formula; symmetry; system; method; volume [Å^3/atom]
Cr3Hf2Ta3C8; P2/m; +4.5% [001] uniaxial strain; DFT-PBEsol; 10.6
Cu2HgSnSSe3; Cm; -; DFT-r2SCAN; 23.8